Computed values

the Bethe-Salpeter equation for an X-ray absorption spectrum (on r²SCAN's bands) predicts that MgAlNOF6 [Ima2] has a σ$_{abs}$ at the first O K-edge XAS peak (BSE) of 6.45 Mb. the Bethe-Salpeter equation for an X-ray absorption spectrum (on r²SCAN's bands) gives (NO)(PF5)(PF6) [P1] a σ$_{abs}$ at the first O K-edge XAS peak (BSE) of 8.90 Mb. the Bethe-Salpeter equation for an X-ray absorption spectrum (on r²SCAN's bands) predicts that trigonal Si$_2$P$_2$O [P-3m1, #164] has a σ$_{abs}$ at the first O K-edge XAS peak (BSE) of 1.89 Mb. the Bethe-Salpeter equation for an X-ray absorption spectrum (on r²SCAN's bands) gives tetragonal K$_3$(O$_2$)Br [P4/mmm, #123] a σ$_{abs}$ at the first O K-edge XAS peak (BSE) of 5.49 Mb. the Bethe-Salpeter equation for an X-ray absorption spectrum (on r²SCAN's bands) gives trigonal Mg$_3$Nb$_6$O$_{11}$ [P-3m1, #164] (remark: at one of O's 3 sites) a σ$_{abs}$ at the first O K-edge XAS peak (BSE) of 0.68 Mb. the Bethe-Salpeter equation for an X-ray absorption spectrum (on r²SCAN's bands) gives triclinic (NO$_2$)W$_2$F$_{13}$ [P-1, #2] a σ$_{abs}$ at the first O K-edge XAS peak (BSE) of 7.70 Mb. the Bethe-Salpeter equation for an X-ray absorption spectrum (on r²SCAN's bands) predicts that (OF3)(PF6) [R3] has a σ$_{abs}$ at the first O K-edge XAS peak (BSE) of 16.31 Mb. the Bethe-Salpeter equation for an X-ray absorption spectrum (on r²SCAN's bands) predicts that monoclinic (OF$_2$)(PF$_5$) [Pm, #6] has a σ$_{abs}$ at the first O K-edge XAS peak (BSE) of 10.12 Mb. the Bethe-Salpeter equation for an X-ray absorption spectrum (on r²SCAN's bands) gives cubic (NO)(PF$_6$) [P2$_1$3, #198] a σ$_{abs}$ at the first O K-edge XAS peak (BSE) of 10.39 Mb. the Bethe-Salpeter equation for an X-ray absorption spectrum (on r²SCAN's bands) predicts that Föppl-structure Li$_2$O$_2$ has a σ$_{abs}$ at the first O K-edge XAS peak (BSE) of 5.68 Mb. the Bethe-Salpeter equation for an X-ray absorption spectrum (on r²SCAN's bands) predicts that triclinic BiNOF$_6$ [P-1, #2] has a σ$_{abs}$ at the first O K-edge XAS peak (BSE) of 9.80 Mb.